Calculated properties

Formula & Symmetry & System & Theory & Result \\
\hline
Al$_2$Zr$_2$SiTe & Cmcm & - & r2SCAN+rVV10 & ΔH$_f$ -0.63 eV per atom \\
MoSnO$_4$ & P2$_1$3 & - & HSE & theoretical E$_g$ 3.96 eV \\
ilmenite NaSbO$_3$ & R-3 & interstitial hydrogen atom ($\mathrm{H_{i}}$) & the study of a defect (r2SCAN, against HSE06's band edges, with one trapped carrier's self-interaction removed) & ΔE$_f$ of the defect at midgap under optimal growth conditions for its formation -0.02 eV \\
Mn$_3$Hg$_2$O$_8$ & C2/m & - & r2SCAN+U & magnetic moment 0.00 μB/atom \\
ordered Cs$_{0.5}$Rb$_{0.5}$Te & Pmc2$_1$ & - & r2SCAN+rVV10 & V/N 41.4 Å³/atom \\
Zr$_7$C$_3$Se$_6$ & C2/m & - & r²SCAN & magnetic moment 0.00 μB/atom \\
Sn$_2$In$_3$Cu$_3$Pt$_2$Zr$_5$ & C2 & - & r2SCAN+rVV10 & magnetic moment 0.00 μB/atom \\
WSc$_7$Bi$_7$Sr$_{16}$BaO$_{48}$ & P-1 & - & HSE & theoretical E$_g$ 3.45 eV \\
AlHgPd$_2$ & P4/mmm & - & r²SCAN & G-modulus 35 GPa; modulus of elasticity in tension 96 GPa \\
IrSi$_{64}$ & R-3m & - & r²SCAN & theoretical E$_g$ 0.00 eV \\
FeSbSe(010) & P2$_1$/c & non-spin-polarized & r2SCAN+rVV10 & γ$_{surf}$ 1.24 J/m^2 \\
BaPbBiSbO6 & Pmn21 & - & r²SCAN & ΔH$_f$ -1.79 eV per atom \\
Ga$_2$IrTa$_5$ & I4/mcm & - & r²SCAN & magnetic moment 0.00 μB/atom \\
zincblende MgS & - & - & r2SCANh & magnetic moment 0.00 μB/atom \\
TiHgTeO$_6$ & P312 & - & r2SCAN+rVV10 & B$_0$ 128 GPa \\
Cu3S2 & R-3m & - & r²SCAN & V/N 15.6 Å³/atom \\